DFT results

formula; experiment; theory; remark; valence offset (film less substrate) [eV]; conduction offset (film less substrate) [eV]
tetragonal CdSnP2 (110) covered by cubic BaZrO3 (110); -; r2SCAN+rVV10 with HSE06 band edges; -; -2.80; 0.675
cubic SrO (100) covered by hexagonal NaO (10-10); -; r2SCAN+rVV10 with HSE06 band edges; -; 0.00914; -0.789
hexagonal MoSe2 (0001) covered by cubic RbMnF3 (111); -; r2SCAN+rVV10 with HSE06 band edges; -; -1.88; 2.21
TiO2 (100) (P42/mnm) covered by hexagonal SrAgP (10-14), fit 3; -; r2SCAN+rVV10 with HSE06 band edges; -; 3.26; 0.827
tetragonal PbBrF (001) covered by cubic GeTe (100); -; r2SCAN+rVV10 with HSE06 band edges; -; 3.07; 0.0875
Fm-3m Mg2Si(110) on I-42d CuInSe2(101); -; r2SCAN+rVV10 with HSE06 band edges; -; 0.601; 0.397
Pnma BaH2(011) on P63/mmc WSe2(0001), fit 2; -; r2SCAN+rVV10 with HSE06 band edges; -; -0.480; 1.99
orthorhombic ThS2 (001) covered by cubic SrS (100), fit 2; -; r2SCAN+rVV10 with HSE06 band edges; -; -0.970; 0.798
cubic Ge (100) covered by hexagonal TlInS2 (10-12), fit 2; -; r2SCAN+rVV10 with HSE06 band edges; -; -1.16; -1.05
rhombohedral Ba3As2O8 (01-12) covered by orthorhombic MoO3 (100); -; r2SCAN+rVV10 with HSE06 band edges; -; -1.60; -4.67
tetragonal Bi2OS2 (001) covered by cubic SrTiO3 (100); -; r2SCAN+rVV10 with HSE06 band edges; -; -1.82; 0.575
cubic BaTe (100) covered by orthorhombic GdAlO3 (100); -; r2SCAN+rVV10 with HSE06 band edges; 4f levels left out; -2.80; 2.00
P4mm BaTiO3(110) on Fd-3m Ge(110), fit 2; "the interface of Ge with BaTiO3: conduction band offset 0.1 eV (in size, approximate; epitaxial a-axis film on Ge with half-monolayer Sr template)"; r2SCAN+rVV10 with HSE06 band edges; -; -3.43; -0.812
tetragonal CdZnTe2 (112) [zincblende (110)] covered by rhombohedral RbSmS2 (10-14); -; r2SCAN+rVV10 with HSE06 band edges; 4f levels left out; -0.937; 0.623
F-43m ZnSe(100) on I41/amd BaCu2O2(001); -; r2SCAN+rVV10 with HSE06 band edges; -; 0.0612; -0.181
tetragonal Cu2CdSnS4 (103) covered by orthorhombic CdP2 (100); -; r2SCAN+rVV10 with HSE06 band edges; -; -0.0368; 1.01